| formula | symmetry | system | functional | remark | result |
|---|---|---|---|---|---|
| HO2⁻ cleavage of the Si–N bond in Si(OH)2F–NHSiH3 (Si3N4 cluster model) in aqueous solution, without O–O bond scission | - | 3 extra explicit H2O, [etchant] = 1 M, associative pathway | r2SCAN-D4/SMD//B3LYP-D4 | this method missed its lab check | free energy of the pre-reaction complex with respect to the isolated reactants at 25 °C -24.8 kJ mol⁻¹; G(TS1) − G(separated reactants) for Si–O formation at 25 °C 4.5 kJ mol⁻¹; relative Gibbs energy of intermediate 1 (adduct, 25 °C, separated reactants = 0) -20.5 kJ mol⁻¹; second-intermediate free energy referenced to the free reactants (adduct, 25 °C) 3.2 kJ mol⁻¹; TS3 free energy vs. free reactants (Si-N bond rupture, 25 °C) 8.4 kJ mol⁻¹; G_rel of the product complex (25 °C, reference: infinitely separated reactants) -42.8 kJ mol⁻¹ |
| cristobalite-like germanium diselenide | I-42d | Pb_{Ge} | DD-RSH-CAM | spin-orbit coupling matters here, and is left out | (0/-2) defect level above the top of the valence band 1.96 eV; (0/-2) defect level below the bottom of the conduction band 0.89 eV |